PBE run on Mg1 Mn6 P4 (No. 187) finished: net magnetic moment μ = 0.00 μB/atom
r²SCAN run on Cl4 Cs2 Pd1 (No. 123) finished: net magnetic moment μ = 0.00 μB/atom
r²SCAN run on Cd4 Pd2 Tb1 (No. 139) (remark: 4f moments left out) finished: net magnetic moment μ = 0.00 μB/atom
r²SCAN run on Ba1 Ni1 O2 (No. 63) finished: net magnetic moment μ = 0.00 μB/atom